Simulation summary

Crystal & Space group & Method & Atomic volume [A^3/atom] \\
\hline
CaInN & #129 & r²SCAN & 18.3 \\